Simulation summary

Formula & Symmetry & Case & Method & Remark & Result & experiment \\
\hline
VRuSi & F-43m & - & GGA-PBEsol & - & electronic DOS in a window of about ±0.2 eV centered on the Fermi energy 1.484 states/eV per atom; average Fermi velocity 2.314 10⁵ m/s & - \\
rhombohedral Sn$_2$Ag$_3$Li$_3$ & #160 & +1% [1-100] uniaxial strain & PBE+D3 & - & electronic DOS in a window of about ±0.2 eV centered on the Fermi energy 0.252 states/eV per atom & - \\
orthorhombic W$_6$TaTi & #47 & +1.6% (001) biaxial strain & AM05 & - & electronic DOS in a window of about ±0.2 eV centered on the Fermi energy 0.535 states/eV per atom & - \\
tetragonal Sn$_2$GeC & #115 & under an applied pressure of 6 GPa & GGA-PBE & - & electronic DOS in a window of about ±0.2 eV centered on the Fermi energy 0.165 states/eV per atom; average Fermi velocity 3.889 10⁵ m/s & - \\
B2 FeCo & #221 & - & GGA-PBEsol & - & electronic DOS in a window of about ±0.2 eV centered on the Fermi energy 0.723 states/eV per atom; average Fermi velocity 3.845 10⁵ m/s; spin polarization near the Fermi level -56.19 %; largest local spin magnetic moment μ$_{spin}$ 2.738 μB & ordered moment = 2.9 μB (for Fe) \\
BaSiCO & P3m1 & - & GGA-PBEsol & - & electronic DOS in a window of about ±0.2 eV centered on the Fermi energy 0.873 states/eV per atom & - \\
cubic AlFeY$_2$O$_6$ & #225 & under an applied pressure of 20 GPa & r2SCAN+rVV10 & - & electronic DOS in a window of about ±0.2 eV centered on the Fermi energy 0.359 states/eV per atom; spin polarization near the Fermi level -100 %; largest local spin magnetic moment μ$_{spin}$ 0.869 μB & - \\
dhcp Al & P63/mmc & started as P63/mmc & LDA & - & electronic DOS in a window of about ±0.2 eV centered on the Fermi energy 0.396 states/eV per atom; Hill shear modulus 30.11 GPa; Young's modulus (Voigt–Reuss–Hill average) 80.57 GPa; energy relative to fcc 17.47 meV/atom & Al (Fm-3m): shear modulus = 25 GPa (approximate), Young's modulus = 69 GPa (293 K) \\
monoclinic Ni$_3$IrGe$_2$Si$_2$ & #6 & - & LDA & - & electronic DOS in a window of about ±0.2 eV centered on the Fermi energy 0.270 states/eV per atom & - \\
tetragonal Al$_3$Li & #139 & - & LDA & - & electronic DOS in a window of about ±0.2 eV centered on the Fermi energy 0.344 states/eV per atom; average Fermi velocity 10.71 10⁵ m/s & - \\
tetragonal HgNa$_2$ & #140 & - & GGA-PBEsol & doubtful & electronic DOS in a window of about ±0.2 eV centered on the Fermi energy 0.424 states/eV per atom & - \\
orthorhombic Al$_2$CuCo & #67 & -1.5% (001) biaxial strain & GGA-PBEsol & - & electronic DOS in a window of about ±0.2 eV centered on the Fermi energy 0.103 states/eV per atom; elastic strain energy 6.758 meV/atom; avg. in-plane stress (+ = tension) -6.250 GPa & - \\
hexagonal VCa$_3$CAs$_2$ & #187 & - & r²SCAN & - & electronic DOS in a window of about ±0.2 eV centered on the Fermi energy 0.506 states/eV per atom; spin polarization near the Fermi level 22.26 %; largest local spin magnetic moment μ$_{spin}$ 1.818 μB & - \\
orthorhombic CrCS & #31 & -0.5% [001] uniaxial strain & r²SCAN & - & electronic DOS in a window of about ±0.2 eV centered on the Fermi energy 0.588 states/eV per atom & - \\
orthorhombic InSbPAs & #25 & +1.5% (010) biaxial strain & GGA-PBE & - & electronic DOS in a window of about ±0.2 eV centered on the Fermi energy 0.258 states/eV per atom; elastic strain energy 2.007 meV/atom; avg. in-plane stress (+ = tension) 0.703 GPa & - \\
tetragonal NiCo$_4$Cu$_5$ & #123 & - & GGA-PBE & - & electronic DOS in a window of about ±0.2 eV centered on the Fermi energy 0.937 states/eV per atom; spin polarization near the Fermi level -69.79 %; largest local spin magnetic moment μ$_{spin}$ 1.474 μB & - \\
CuZn4 & C2/m & +3% uniaxial strain along [100] & AM05 & - & electronic DOS in a window of about ±0.2 eV centered on the Fermi energy 0.186 states/eV per atom & - \\
V5CN4 & R-3m & at 6 GPa & GGA-PBEsol & - & electronic DOS in a window of about ±0.2 eV centered on the Fermi energy 0.709 states/eV per atom & - \\
TiSnS4 & P2/m & at 4 GPa & PBE+D3(BJ) & - & electronic DOS in a window of about ±0.2 eV centered on the Fermi energy 0.161 states/eV per atom & - \\
SnBiSbSe4 & R3m & -1% uniaxial strain along [0001] & WC & - & electronic DOS in a window of about ±0.2 eV centered on the Fermi energy 0.347 states/eV per atom & - \\
rocksalt LuS & - & - & GGA-PBE & - & electronic DOS in a window of about ±0.2 eV centered on the Fermi energy 0.427 states/eV per atom; average Fermi velocity 9.100 10⁵ m/s; Hill shear modulus 42.50 GPa; Young's modulus (Voigt–Reuss–Hill average) 112.1 GPa; elastic modulus C$_{11}$ 257.9 GPa; elastic modulus C$_{12}$ 25.52 GPa & - \\
tetragonal PtAl$_2$ & #123 & - & WC & - & electronic DOS in a window of about ±0.2 eV centered on the Fermi energy 0.416 states/eV per atom; average Fermi velocity 8.070 10⁵ m/s & - \\
tetragonal HfTiCN & #123 & - & RPBE & - & electronic DOS in a window of about ±0.2 eV centered on the Fermi energy 0.320 states/eV per atom; average Fermi velocity 6.308 10⁵ m/s & - \\
orthorhombic SnIn$_3$ & #65 & -1.5% (010) biaxial strain & LDA & - & electronic DOS in a window of about ±0.2 eV centered on the Fermi energy 0.414 states/eV per atom; average Fermi velocity 10.48 10⁵ m/s; avg. in-plane stress (+ = tension) -1.386 GPa & - \\
Ni4GeSi3 & Amm2 & - & MS2 & - & electronic DOS in a window of about ±0.2 eV centered on the Fermi energy 0.276 states/eV per atom & - \\
CoPdSi2 & P21 & on the lattice of CoNiSi2 & r2SCAN+rVV10 & - & electronic DOS in a window of about ±0.2 eV centered on the Fermi energy 0.354 states/eV per atom & - \\
orthorhombic NiSi & #59 & - & GGA-PBE & - & electronic DOS in a window of about ±0.2 eV centered on the Fermi energy 0.294 states/eV per atom; average Fermi velocity 5.735 10⁵ m/s & - \\
rhombohedral ordered GaP$_{0.5}$Sb$_{0.5}$ & #160 & -2% (0001) biaxial strain & r²SCAN & - & electronic DOS in a window of about ±0.2 eV centered on the Fermi energy 0.016 states/eV per atom; elastic strain energy 9.717 meV/atom; avg. in-plane stress (+ = tension) -3.189 GPa & - \\
orthorhombic IrTe$_2$ & #58 & - & GGA-PBEsol & - & electronic DOS in a window of about ±0.2 eV centered on the Fermi energy 0.811 states/eV per atom & - \\
tetragonal In$_4$CuAg & #97 & [001] axis strained by +3%, remaining dimensions unchanged & r²SCAN & - & electronic DOS in a window of about ±0.2 eV centered on the Fermi energy 0.390 states/eV per atom; uniaxial stress (tension positive) 1.863 GPa & - \\
MgAl & R-3m & - & PW91 & - & electronic DOS in a window of about ±0.2 eV centered on the Fermi energy 0.415 states/eV per atom & - \\
tetragonal Cu$_2$Mn$_2$AsBi & #99 & - & GGA-PBE & - & electronic DOS in a window of about ±0.2 eV centered on the Fermi energy 0.560 states/eV per atom; spin polarization near the Fermi level -35.32 %; largest local spin magnetic moment μ$_{spin}$ 3.657 μB & - \\